First-principles data

- cadmium aluminum oxide in Imma: r2SCAN meta-GGA formation energy -2.51 eV/atom [lab value: CdAl2O4 (phase not stated): formation enthalpy = -2.8413 eV/atom (298 K)]
- C9H7Sb3 in P-1: rVV10 density of states within about 0.4 eV of the Fermi level 0.091 states/eV per atom
- Cu2SnTe3 in Cmc21: PET-MAD-S 1.6 (machine-learned potential) formation energy -0.17 eV/atom [lab value: Cu2SnTe3 (phase not stated): formation enthalpy = -118.7 kJ/mol (298 K, EMF)]
- Sc2Rh4Ag2B in I4/mmm: MACE-MPA-0 (machine-learned potential) volume 15.3 Å³/atom